First-principles data

[PBEsol] CdSe7Zn6 in #160 (remark: doubtful): εs = 10.6